Ba2AlNbO6 (Fm-3m)
functional: SevenNet-0 (machine-learned potential)
lowest optical phonon frequency at Γ (imaginary shown as negative): 124.9 cm⁻¹

Sc2BiTiO6 (R3, #146)
functional: CHGNet 0.3.0 (machine-learned potential)
lowest optical phonon frequency at Γ (imaginary shown as negative): 92.77 cm⁻¹

Y2BeAs2Te (P-6m2, #187)
functional: PW91
remark: doubtful
lowest optical phonon frequency at Γ (imaginary shown as negative): 41.77 cm⁻¹

wurtzite HgTe (P63mc), +1.2% biaxial strain in the (11-20) plane
functional: BLYP
lowest optical phonon frequency at Γ (imaginary shown as negative): 19.36 cm⁻¹

SnHfO3 (Pm-3m)
functional: PBEsol
lowest optical phonon frequency at Γ (imaginary shown as negative): -173.0 cm⁻¹
average ε∞: 7.557
mean long-wavelength refractive index: 2.749
signed birefringence (nε − nω): 0.000

SrSeS (Cc, #9)
functional: MACE-MPA-0 (machine-learned potential)
lowest optical phonon frequency at Γ (imaginary shown as negative): 47.67 cm⁻¹

Na2TaNbO6 (P4/mmm)
functional: PBE
lowest optical phonon frequency at Γ (imaginary shown as negative): -175.5 cm⁻¹
average ε∞: 5.690

Al2GaSb3 (P3m1, #156), +1.2% [0001] uniaxial strain
functional: PBE
lowest optical phonon frequency at Γ (imaginary shown as negative): 44.10 cm⁻¹

Hg4STe3 (P-4m2)
functional: PET-MAD-S 1.6 (machine-learned potential)
lowest optical phonon frequency at Γ (imaginary shown as negative): 16.80 cm⁻¹

columbite TiO2, -1.5% [001] uniaxial strain
functional: r²SCAN
lowest optical phonon frequency at Γ (imaginary shown as negative): 151.1 cm⁻¹

Li3Bi (P63/mmc), +2.4% uniaxial strain along [11-20], other dimensions held
functional: vdW-DF-C09
lowest optical phonon frequency at Γ (imaginary shown as negative): 35.59 cm⁻¹

Pb4CGe3 (Amm2)
functional: PET-OMat-S (machine-learned potential)
lowest optical phonon frequency at Γ (imaginary shown as negative): 20.60 cm⁻¹

CuNi4Co3 (P3m1, #156)
functional: EAM (force field)
lowest optical phonon frequency at Γ (imaginary shown as negative): 49.11 cm⁻¹

Ga2InSbAs2 (P3m1, #156)
functional: PET-OMAD-S (machine-learned potential)
lowest optical phonon frequency at Γ (imaginary shown as negative): 36.15 cm⁻¹

BiCdBaF (P4/nmm, #129), ε = +2% along [001], all other strain components zero
functional: PET-MAD-S 1.6 (machine-learned potential)
lowest optical phonon frequency at Γ (imaginary shown as negative): 42.28 cm⁻¹

anti-CdI2-type Ta2C
functional: SevenNet-0 (machine-learned potential)
lowest optical phonon frequency at Γ (imaginary shown as negative): 118.3 cm⁻¹

Pb2CGe (P-4m2, #115)
functional: PET-OMAD-S (machine-learned potential)
lowest optical phonon frequency at Γ (imaginary shown as negative): 50.56 cm⁻¹

ordered ZnSe0.5Te0.5 (P-4m2, #115), +2% [110] uniaxial strain
functional: Stillinger-Weber (force field)
lowest optical phonon frequency at Γ (imaginary shown as negative): 107.4 cm⁻¹

BaKI3 (R-3, #148)
functional: PET-OMat-S+D3(BJ) (machine-learned potential)
lowest optical phonon frequency at Γ (imaginary shown as negative): 23.17 cm⁻¹

K2SeO (P63mc, #186)
functional: SevenNet-l3i5 (machine-learned potential)
remark: doubtful: it relaxed to a cell whose proportions differ from the given one's by over 8%
lowest optical phonon frequency at Γ (imaginary shown as negative): -65.21 cm⁻¹

ordered Sn0.125Si0.875 (P3m1, #156), in the unit cell of GeSi7
functional: PBEsol
lowest optical phonon frequency at Γ (imaginary shown as negative): 47.01 cm⁻¹

SnBaO2S (P4/mmm, #123)
functional: PBE
lowest optical phonon frequency at Γ (imaginary shown as negative): -114.0 cm⁻¹

rock-salt ScBi (Fm-3m), +1% uniaxial strain along [111], other dimensions held
functional: PBE
lowest optical phonon frequency at Γ (imaginary shown as negative): 175.7 cm⁻¹

Ni2KPBr (I4mm, #107)
functional: PBE
lowest optical phonon frequency at Γ (imaginary shown as negative): -36.07 cm⁻¹

In3Ga2AlP6 (P3m1)
functional: PET-OMat-S+D3(BJ) (machine-learned potential)
lowest optical phonon frequency at Γ (imaginary shown as negative): 36.17 cm⁻¹

Sn5Ge3Si2 (Cm)
functional: PET-OMat-S (machine-learned potential)
lowest optical phonon frequency at Γ (imaginary shown as negative): 47.83 cm⁻¹

Ru3NbO8 (Cmmm, #65)
functional: GFN1-xTB (tight binding)
lowest optical phonon frequency at Γ (imaginary shown as negative): -118.3 cm⁻¹

GeSb2S2Te2 (R3m), +3% biaxial strain in the (0001) plane, other dimensions held
functional: rVV10
lowest optical phonon frequency at Γ (imaginary shown as negative): 30.25 cm⁻¹

SnGeSe2, sheet, +1.6% uniaxial strain in its plane, at right angles to a shortest lattice vector
functional: CHGNet 0.3.0 (machine-learned potential)
lowest optical phonon frequency at Γ (imaginary shown as negative): 21.99 cm⁻¹

S (P3221, #154)
functional: PBE+D3(BJ)
lowest optical phonon frequency at Γ (imaginary shown as negative): 126.6 cm⁻¹

In2Pb3O5F2 (I4/mmm, #139)
functional: SevenNet-l3i5 (machine-learned potential)
lowest optical phonon frequency at Γ (imaginary shown as negative): -150.0 cm⁻¹

Co3IrSi8 (Cmmm, #65)
functional: SevenNet-0 (machine-learned potential)
lowest optical phonon frequency at Γ (imaginary shown as negative): -55.52 cm⁻¹